Q: What does r2SCAN+rVV10 give for HfCp(NMe2)3 adsorbed on Si(111), with one Cl on each top Si atom (molecular adsorption, coverage 0.87 nm⁻²) (remark: the gap nearly closes, so it's sensitive to the cell and method)?
A: The minimum non-bonding separation of adsorbate H from surface Cl is 2.82 angstrom, the largest change in Hf-C bond length on adsorption is -0.045 angstrom, the largest change in Hf-N bond length on adsorption is 0.019 angstrom and the largest change in C-N bond length on adsorption is -0.010 angstrom.